Crystal; System; Functional; Shortest non-bonded adsorbate C to surface W distance [Å]; Largest change in d(Pt–C) from the free to the adsorbed molecule [Å]; Largest C-C bond length change upon adsorption [Å]
Pt(MeCp)Me3 adsorbed on W(110), with half a layer of O in threefold hollows (2×1); 0.88 intact molecules per nm²; r2SCAN+rVV10; 3.17; 0.029; 0.015